Calculations on Ti-site Mo (Mo_Ti) in rutile TiO2 (total magnetization (μB): 2 for q = 0, 3 for q = -1, metastable minimum for q = 0) with DD-r2SCAN (remark: the carrier changes its orbital on the way; depends on the cell's size; the host also self-traps holes; from an extrapolated curve; such barriers missed their lab check, and real ones can be far lower) yield a classical h⁺ capture barrier (CCD curve crossing, q_initial = -1) of 1.42 eV.

Calculations on rocksalt-structured AlN with 12.5% of its cation sites taken by Mg and 12.5% by Hf (zero external stress, random alloy modelled by one Al36Mg6Hf6N48 SQS) with HSE06 on r2SCAN+rVV10 geometries (remark: the same calculation in r2SCAN+rVV10 missed its lab check) yield an energy difference from the wurtzite phase, E − E_wurtzite of 138.0 meV per formula unit.